Calculated properties

formula & method & remark & electron injection barrier [eV] & hole injection barrier [eV] \\
\hline
tetragonal NbAs(101) contact on cubic Li$_{3}$Sb(110), lattice match 3 & r²SCAN+rVV10 with HSE06 band edges & this method failed a lab check: a barrier's change between two metals on one substrate & 0.366 & 0.663 \\
hexagonal Ti$_{2}$InN(0001) contact on tetragonal ZnGa$_{2}$S$_{4}$(100) & r²SCAN+rVV10 with HSE06 band edges & this method failed a lab check: a barrier's change between two metals on one substrate & 1.98 & 1.59 \\